{"compound": "PtS₂", "space_group": "#164", "system": "(0001) biaxial strain, ε = -1.6%", "method": "PBE+D3(BJ)", "strain normal to the (0001) plane [%]": 2.988}
{"compound": "SiGeO₄", "space_group": "#65", "system": "+3% axial strain along [001] at fixed cross-section", "method": "PET-OMAD-S (machine-learned potential)", "energy relative to the unstrained cell [meV/atom]": 13.57, "uniaxial stress, positive in tension [GPa]": 16.25}
{"compound": "W₂Se₃Te", "space_group": "#187", "system": "P3m1 ordering, 15% unlike pairs", "method": "DFT-LDA", "remark": "doubtful", "hole mass (harmonic mean over directions) [m_e]": 0.566}
{"compound": "Li₂MnV₃O₈", "space_group": "#186", "method": "GGA-PBE", "formation energy [eV/atom]": -2.23}
{"compound": "IrCu₂", "space_group": "#164", "method": "WC", "density of states within about 0.2 eV of the Fermi level [states/eV per atom]": 0.706}
{"compound": "Zn₂SSe", "space_group": "#115", "method": "HSE", "calculated band gap [eV]": 2.85}
{"compound": "SiGe", "space_group": "#8", "system": "ε_[010] = -1.2%, uniaxial", "method": "GGA-PBEsol", "lattice constant a [Å]": 20.42, "lattice constant b [Å]": 3.885, "lattice constant c [Å]": 5.579, "density [g/cm³]": 3.926, "mean distance to the nearest neighbour [Å]": 2.379, "shortest distance from Ge to its first shell of neighbours [Å]": 2.393}
{"compound": "CaBaHf2O6", "space_group": "P4/mmm", "method": "GGA-PBE", "calculated band gap [eV]": 3.61}
{"compound": "Ti2HfCN2", "space_group": "P3m1", "system": "+2% uniaxial strain along [0001]", "method": "PET-OMAD-S (machine-learned potential)", "energy relative to the unstrained cell [meV/atom]": 4.351, "uniaxial stress, positive in tension [GPa]": 6.911}
{"compound": "FeCoPtNi", "space_group": "#47", "system": "(001) biaxial strain, ε = +0.8%", "method": "EAM (force field)", "volume [Å³/atom]": 11.8}
{"compound": "TiNbO₄", "space_group": "#119", "method": "GGA-PBEsol", "density of states within about 0.2 eV of the Fermi level [states/eV per atom]": 0.585, "spin polarisation near the Fermi level [%]": 55.05, "largest spin moment on one atom [μB]": 0.390}
{"compound": "GeSi₂N₄", "space_group": "#74", "method": "GFN1-xTB (tight binding)", "lowest optical phonon at the zone centre (negative if imaginary) [cm⁻¹]": 107.9}